Simulation summary

Σ27 (115)[1-10] symmetric tilt grain boundary in fcc Cu; RPBE (remark: the same calculation in r2SCAN missed its lab check; may depend on the cell's size); interfacial energy of the grain boundary: 0.618 J m-2